{"compound": "Σ9 (221)[1-10] STGB in fcc Cu", "system": "uniaxial strain along the GB normal at 0 K with no lateral strain, 80-site bicrystal supercell, shortest dimension 5.1 Å, 12 Å between GBs, E_cut = 450 eV, zero strain at the clean bicrystal length, positive in tension", "method": "DFT (PBEsol)", "remark": "not fully relaxed", "normal stress (at 21% strain) [GPa]": 11.0}